Simulation summary

formula & space group & system & experimental value & method & remark & result \\
\hline
CsBa$_{2}$ & P6$_{3}$/mmc & - & - & MS2 & - & DOS within ~0.4 eV of E$_{F}$ 1.507 states/eV per atom \\
RhAsI & P3m1 & - & - & PBE+D3(BJ) & - & ΔE$_{f}$ -0.29 eV per atom \\
(111)-oriented Au$_{3}$Cd surface & Pm$\bar{3}$m & film thickness 7.3 Å & - & DFT (PBE) & doubtful & DOS within ~0.2 eV of E$_{F}$ 0.233 states/eV per atom \\
PdNiSi2 & Pmn21 & (100) surface, 5.1 Å film & - & DFT (PBE) & doubtful: it includes the strain energy of another functional's geometry & specific surface energy 1.61 J m-2 \\
MnBi$_{2}$Te$_{4}$ & R$\bar{3}$m & neutral V$_{\mathrm{Te}}$ (3-fold site), +3% biaxial strain in the (0001) plane, 28-atom supercell & - & DFT (LDA) & - & total spin moment m$_{s}$ of the cell 20 Bohr magnetons; highest spin magnetic moment among all atomic sites 4.660 Bohr magnetons \\
K$_{4}$Sb$_{3}$ & Cmcm & - & - & r2SCAN+D3(BJ) & doubtful: it includes the strain energy of another functional's geometry & ΔE$_{f}$ -0.56 eV per atom \\
HfGe$_{2}$Si$_{3}$N$_{8}$ & Cm & - & - & DFT (r2SCAN) & - & calculated band-gap energy 2.10 eV \\
Al$_{7}$P$_{2}$As$_{5}$ & R3m & neutral V$_{\mathrm{P}}$ (site 1 of 2), 56-atom supercell & - & DFT (r2SCAN) & doubtful: the moment doesn't fit the electron count, so bands are partly filled on this k-mesh & calculated largest energy gap near the Fermi level 0.370 eV; calculated E$_{LUMO}$ − E$_{HOMO}$ 0.000 eV \\
BiSbSeTe$_{2}$ & R3m & sheet, 1L & - & PBE+D3(BJ) & - & calculated E$_{g}$^dir 1.084 eV \\
(0001)-oriented Re surface & P6$_{3}$/mmc & film thickness 15.7 Å & Re (hcp, P63/mmc): work function 5.5 eV ((0001) face, highest reported value) & DFT (PBE) & - & WF 5.06 eV \\
Ta$_{3}$W$_{2}$C$_{5}$ & Immm & - & - & PW91 & - & DOS within ~0.4 eV of E$_{F}$ 0.400 states/eV per atom \\
(001)-oriented rock-salt TiN surface & Fm$\bar{3}$m & film thickness 8.4 Å & TiN (Fm-3m): work function 4.7 eV & DFT (PBE) & - & WF 2.73 eV \\
(001)-oriented γ-SnF$_{2}$ surface & P4$_{1}$2$_{1}$2 & film thickness 8.2 Å & - & DFT (LDA) & - & VBM depth below vacuum 6.05 eV \\
Ga2NP & P3m1 & (11-20) surface, 3.5 Å film & - & DFT (PBEsol) & - & nearest-neighbor distance averaged over all atoms 1.941 Å; slab thickness between the outermost nuclei 2.730 Å; minimum distance between any two atoms 1.824 Å \\
wurtzite AlSb & - & - & AlSb (cubic, F-43m): formation enthalpy -50.2 kJ/mol (298 K) & MS2 & doubtful: it includes the strain energy of another functional's geometry & ΔE$_{f}$ -0.22 eV per atom \\
theta-Al$_{2}$O$_{3}$ & - & - & Al2O3 (phase not stated): formation enthalpy -1676 kJ/mol (298.15 K) & DFT (LDA) & doubtful: it includes the strain energy of another functional's geometry & ΔE$_{f}$ -3.37 eV per atom \\
Zn$_{5}$Ga & P$\bar{6}$m2 & Al$_{\mathrm{Zn}}$ (site 2 of 3), 20% Al-doped & - & DFT (LDA) & - & DOS within ~0.4 eV of E$_{F}$ 0.307 states/eV per atom \\
(11$\bar{2}$0)-oriented MgCdSTe surface & R3m & film thickness 8.6 Å & - & DFT (PBEsol) & - & VBM depth below vacuum 5.80 eV \\
TiSiC$_{2}$ & P3m1 & P$_{\mathrm{C}}$ (next to 1 Si and 3 Ti), at a (0001) biaxial strain of -1.5% (ordered structure's axes), site fraction 1/16 & - & DFT (PBEsol) & doubtful: the moment doesn't fit the electron count, so bands are partly filled on this k-mesh & total spin moment m$_{s}$ of the cell 0.787 Bohr magnetons; highest spin magnetic moment among all atomic sites 0.092 Bohr magnetons \\
TaMoN2 & P3m1 & neutral H interstitial, 32-atom cell, from the pure elements & - & RPBE & doubtful: it includes the strain energy of another functional's geometry & defect formation enthalpy ΔH$_{f}$ 2.29 eV \\
3R-MoSSe & - & sheet, 1L & - & optB86b-vdW & doubtful & electron band mass 0.55 m0 \\
W$_{2}$Mo$_{3}$Si$_{3}$ & C2/c & Ge$_{\mathrm{Si}}$ (next to 4 Mo, 2 Si and 4 W), 1/12 substitution & - & MACE-MPA-0 (machine-learned potential) & - & ΔE$_{sub}$ 1.15 eV \\
diamond-cubic Ge & Fd$\bar{3}$m & As$_{\mathrm{Ge}}$, 3.12% As-doped & - & rev-vdW-DF2 & - & DOS within ~0.4 eV of E$_{F}$ 0.160 states/eV per atom \\
zinc-blende ZnSe & - & Ga$_{\mathrm{Zn}}$, 1/16 substitution & - & DFT (PBEsol) & - & highest spin magnetic moment among all atomic sites 0.208 Bohr magnetons \\
Cd$_{2}$Hg$_{3}$ZnTe$_{6}$ & Cm & - & - & MACE-MPA-0 (machine-learned potential) & - & ΔE$_{f}$ -0.34 eV per atom \\
rock-salt ScN & - & - & - & DFT (PBEsol) & - & arithmetic mean of the Voigt and Reuss shear moduli 165.8 GPa; E$_{VRH}$ 392.4 GPa; C11 420.0 GPa; C12 99.99 GPa; C44 169.7 GPa; Poisson's ratio from the Hill-averaged bulk and shear moduli 0.183 \\
Si$_{2}$GeN$_{4}$ & I$\bar{4}$2d & - & - & RPBE & doubtful: it includes the strain energy of another functional's geometry & ΔE$_{f}$ -0.55 eV per atom \\
Ge$_{2}$SiN$_{4}$ & P2$_{1}$/m & Bi$_{\mathrm{Ge}}$ (site 2 of 2), 1/8 substitution & - & DFT (PBEsol) & - & unit cell dimension a 7.879 Å; cell length b 3.072 Å; cell parameter along the c axis 7.980 Å; ⟨d$_{NN}$⟩ (dopant site, 4-fold coordination) 2.125 Å; volumetric strain based on volume per atom 4.014 % \\
BaSb2O6 & P-31m & (11-20) surface, 5.4 Å film & - & DFT (PBE) & - & electron affinity (EA) 3.74 eV \\
(001)-oriented MnP-type PtGe surface & Pnma & film thickness 12.2 Å & - & DFT (PBEsol) & doubtful & DOS within ~0.2 eV of E$_{F}$ 0.356 states/eV per atom \\
(111)-oriented CaSr$_{3}$ surface & Pm$\bar{3}$m & film thickness 6.8 Å & - & PW91 & doubtful & DOS within ~0.2 eV of E$_{F}$ 0.799 states/eV per atom \\
Be2SiGeAs4 & I-4 & - & - & DFT (r2SCAN) & - & K$_{0}$ 81 GPa \\